DFT results

We ran DFT-r2SCAN on Sr2Zn7Ga (P-4m2, #115) and found that its width of hyperbolic range is 0.00 eV and its mean interband ε2 from 800 to 2500 nm is 32. We ran DFT-r2SCAN on La2Au2Zn15 (R-3m) and found that its width of hyperbolic range is 0.00 eV and its mean interband ε2 from 800 to 2500 nm is 57. We ran DFT-r2SCAN on La2GaSi3 (Pmm2, #25) and found that its width of hyperbolic range is 0.00 eV and its mean interband ε2 from 800 to 2500 nm is 38. When PrNi4B (P6/mmm, #191) is calculated with DFT-r2SCAN, the width of hyperbolic range is 0.00 eV and the mean interband ε2 from 800 to 2500 nm is 45. When Sc2Ag (I4/mmm, #139) is calculated with DFT-r2SCAN, the width of hyperbolic range is 0.00 eV and the mean interband ε2 from 800 to 2500 nm is 24. We ran DFT-r2SCAN on La5PtGe2 (Pbam, #55) and found that its width of hyperbolic range is 0.00 eV and its mean interband ε2 from 800 to 2500 nm is 35. When MgPtAl3 (P2_1/m, #11) is calculated with DFT-r2SCAN, the width of hyperbolic range is 0.00 eV and the mean interband ε2 from 800 to 2500 nm is 43. We ran DFT-r2SCAN on RhGa2Sn (Cmcm, #63) and found that its width of hyperbolic range is 0.00 eV and its mean interband ε2 from 800 to 2500 nm is 39. When LaMg2P2 (P-3m1, #164) is calculated with DFT-r2SCAN, the width of hyperbolic range is 0.85 eV and the mean interband ε2 from 800 to 2500 nm is 3.9. We ran DFT-r2SCAN on Au2Zn2Al (Pmmn, #59) and found that its width of hyperbolic range is 0.00 eV and its mean interband ε2 from 800 to 2500 nm is 37. When Nb7Mo5 (Cmmm, #65) is calculated with DFT-r2SCAN, the width of hyperbolic range is 0.00 eV and the mean interband ε2 from 800 to 2500 nm is 34. We ran DFT-r2SCAN on Hf3Ir2CuAl3 (P-62m, #189) and found that its width of hyperbolic range is 0.42 eV and its mean interband ε2 from 800 to 2500 nm is 31. When Pt7Ge2Sb (I4/mmm, #139) is calculated with DFT-r2SCAN, the width of hyperbolic range is 0.00 eV and the mean interband ε2 from 800 to 2500 nm is 46. When Y2Ni2In (P4/mbm, #127) is calculated with DFT-r2SCAN, the width of hyperbolic range is 0.00 eV and the mean interband ε2 from 800 to 2500 nm is 41. When LaAgIn (Imm2, #44) is calculated with DFT-r2SCAN, the width of hyperbolic range is 0.00 eV and the mean interband ε2 from 800 to 2500 nm is 34. When Mg4Pd3Zn (P4/mmm, #123) is calculated with DFT-r2SCAN, the width of hyperbolic range is 0.00 eV and the mean interband ε2 from 800 to 2500 nm is 39.